Simulation summary

crystal & symmetry & case & theory & remark & result \\
\hline
bismuth(III) selenide (Bi2Se3) & R-3c & (0001) facet, 9.7-Å-thick slab & DFT-LDA & - & ionization potential (IP) 5.04 eV \\
ordered GaSb0.25As0.75 & Cm & - & r2SCAN meta-GGA & - & volume per atom 24.2 Å³ per atom \\
NaCsPH & P3m1 & Ca atom occupying a Na lattice site (CaNa), 1 of 9 replaced & DFT-LDA & doubtful: it includes the strain energy of another functional's geometry & ΔE_sub 0.00 eV \\
ordered RbNa2As0.5P0.5 & Pmm2 & - & DFT (PBEsol) & doubtful: the gap is so narrow that the bands may be crossed or inverted & theoretical VBM–CBM gap 0.09 eV \\
RhV4(0 1 0) surface & C2/m & 4.1-Å-thick slab & r2SCAN+SOC & doubtful: it includes the strain energy of another functional's geometry & surface energy σ 2.72 J m⁻² \\
ordered Sn0.5Ge0.5 & R3m & neutral vacancy on the Sn sublattice (VSn) (site 5 of 7), 42-atom cell, Ge-rich growth conditions & HSE06 hybrid DFT & doubtful: it includes the strain energy of another functional's geometry & energy of formation 1.59 eV \\
NiHf4Ge4(1 1 0) surface & C2/m & 13.8-Å-thick slab & PET-OMat-S (machine-learned potential) & - & surface energy σ 1.88 J m⁻² \\
PdRh5(1 1 0) surface & P4/mmm & 3.8-Å-thick slab & HSE06 hybrid DFT & doubtful: it includes the strain energy of another functional's geometry & surface energy σ 2.43 J m⁻² \\